First-principles data

r2SCAN meta-GGA run on Ba₂MgPoO₆ (space group Fm3̄m, #225), element: O finished: energy of a vacancy of O in a face = 0.06 eV
RPBE run on ScCoAl (space group Pnma) (remark: −1.03 eV on another face) finished: adsorption energy of N by RPBE = -1.38 eV
r²SCANh run on Ca10In2O13 (space group P-1) finished: net moment = 0.00 μB/atom
r2SCAN meta-GGA run on Ti4Co9Al3 (space group Pm-3m) finished: density = 6.76 g/cm³, energy above competing phases = 26 meV/atom, cohesive energy = 4.98 eV/atom, states at Fermi level = 0.35 per eV per atom
r2SCAN meta-GGA run on lanthanum silicide La₃Si₂ (space group P4/mbm, #127) (remark: the magnetic order is undecided) finished: net moment = 0.15 μB/atom
r2SCAN meta-GGA run on molybdenum nickel boride Mo₃Ni₂₀B₆ (space group C2/m, #12), (101̄) surface plane, spin-paired calculation finished: surface energy = 2.54 J/m2
r²SCAN+rVV10 run on magnesium zirconium sulfide MgZrS₃ (space group R3̄, #148) finished: volume = 20.9 Å³/atom
r²SCAN+rVV10 run on strontium palladium oxide SrPd₃O₄ (space group Pm3̄n, #223) finished: density = 7.92 g/cm³, cohesive energy = 4.69 eV/atom, states at Fermi level = 0.134 per eV per atom
r²SCAN+rVV10 run on Rh-Pd-Au-In compound RhPdAuIn₂ (space group Pmc2₁, #26) finished: net moment = 0.00 μB/atom
r2SCAN meta-GGA run on rubidium thorium titanium oxide RbThTi₂O₆ (space group Pm3̄m, #221) finished: volume = 12.2 Å³/atom
r²SCAN+rVV10 run on BaY2O2 (space group I4/mmm) finished: energy of formation = -2.53 eV/atom
r2SCAN meta-GGA run on wolframite-type ScTaO₄ finished: volume = 11.6 Å³/atom